ZnO (zinc oxide), pair made of a silver dopant on a zinc site and a nitrogen dopant on an oxygen site (Ag_Zn–N_O), charge -1, spin 1/2, about C3v symmetry, nucleus: Zn with 1 N at 1.92 Å and 3 O at 1.99 to 2.02 Å, 1.92 Å from the atom with the most spin, mean of 3 alike / DD-PBE0 on HSE06 geometries (remark: the isotropic part lacks core polarization) / ⁶⁷Zn Fermi contact parameter a -19.4 MHz / axial component (A∥ − A_iso)/2 of the ⁶⁷Zn hyperfine tensor -1.88 MHz